First-principles data

amorphous-phase InGaZnO₄, O atom (neighbours Zn at 1.96 Å (which has 4 O), Ga at 2.03 Å (5 O), In at 2.13 Å (5 O), In at 2.29 Å (6 O); 2.71 Å from the defect) at an O vacancy (charge +2; the missing O was bonded to 1 In, 1 Ga and 2 Zn; nearest metals Zn at 2.2 Å, Zn at 2.4 Å, In at 2.4 Å, Ga at 3.0 Å and In at 3.6 Å) by r2SCAN (remark: such values missed their lab check; a learned potential made the glass; includes a lasting rearrangement of the glass; the sign means little, as η is near 1) => quadrupole coupling C_Q of ¹⁷O 1.97 MHz, field-gradient asymmetry η 0.90